PBEsol gives CrWN2 in P-3m1 (+2% uniaxial strain along [0001]) (remark: doubtful) an average transverse strain of -0.496 %.
r²SCAN predicts that anti-Ruddlesden-Popper Ba4Sb2O (+1.5% uniaxial strain along [110]) has an average transverse strain of -0.368 %.
PBE gives CoCuSn2 in P-6m2 (-3% uniaxial strain along [11-20]) an average transverse strain of 1.239 %.
PBEsol gives O3-NaCrO2 (-1% uniaxial strain along [1-100]) (remark: not the ground state) an average transverse strain of 0.235 %.
PBEsol predicts that GaAlNAs in P3m1 (+1.2% uniaxial strain along [11-20]) has an average transverse strain of -0.357 %.
PBEsol predicts that PbSi5C3Ge3 in P3m1 (+1.5% uniaxial strain along [1-100]) has an average transverse strain of -0.332 %.
PBE predicts that Nb2CN in R-3m (-0.8% uniaxial strain along [0001]) has an average transverse strain of 0.210 %.
r²SCAN predicts that NbSiC2 in P3m1 (-2.4% uniaxial strain along [0001]) has an average transverse strain of 0.638 %.
PBE predicts that ordered W0.5Mo0.5Al5 in P312 (-1.5% uniaxial strain along [11-20]) has an average transverse strain of 0.283 %.
PBEsol gives PdNiSi2 in P2_1 (-1.5% uniaxial strain along [001]) (remark: doubtful) an average transverse strain of 0.592 %.
PBE gives LiCl in P63mc (+0.8% uniaxial strain along [0001]) an average transverse strain of -0.236 %.
r²SCAN gives V5B2Si in I4/mcm (-1% uniaxial strain along [110]) an average transverse strain of 0.222 %.
PBEsol predicts that greenockite (CdS) (+2.4% uniaxial strain along [0001]) has an average transverse strain of -0.761 %.
PBE predicts that ordered In0.5Ga0.5N in Pmc2_1 (-1% uniaxial strain along [001]) (remark: doubtful) has an average transverse strain of 0.306 %.
PBEsol predicts that zincblende CuBr (+1% uniaxial strain along [111]) (remark: doubtful) has an average transverse strain of -0.368 %.
PBEsol predicts that ordered Ga0.5Al0.5Sb in R3m (-3% uniaxial strain along [11-20]) has an average transverse strain of 0.732 %.